With r²SCAN, we obtain for Au₃Ag₂Ba (Cmcm) a CIE L* of 82, a redness (a*) of -3, a colour coordinate b* of 8 and a CIE 1976 a,b chroma of 8.
Calculations on Ti2NiPd6 (Fmmm) with r²SCAN yield a CIE L* of 81, a redness (a*) of 1, a colour coordinate b* of -4 and a CIE 1976 a,b chroma of 4.
Calculations on Ga₄InAu (C2/m) with r²SCAN yield a CIE L* of 92, a redness (a*) of 1, a colour coordinate b* of 0.00 and a CIE 1976 a,b chroma of 1.
With r²SCAN, we obtain for Fe₂U₃Si₇ (Cmmm) a CIE L* of 77, a redness (a*) of 1, a colour coordinate b* of 4 and a CIE 1976 a,b chroma of 4.
Calculations on Zr2PdSb (P21/m) with r²SCAN yield a CIE L* of 72, a redness (a*) of 1, a colour coordinate b* of -2 and a CIE 1976 a,b chroma of 2.
With r²SCAN, we obtain for MgGeP (R-3m) a CIE L* of 60, a redness (a*) of -3, a colour coordinate b* of -6 and a CIE 1976 a,b chroma of 6.
Calculations on Sn₈PdY₄ (Pmm2) with r²SCAN yield a CIE L* of 79, a redness (a*) of 0.00, a colour coordinate b* of 2 and a CIE 1976 a,b chroma of 2.
With r²SCAN, we obtain for Sc₆C₂Sb₃ (I4/mmm) a CIE L* of 69, a redness (a*) of 1, a colour coordinate b* of -3 and a CIE 1976 a,b chroma of 3.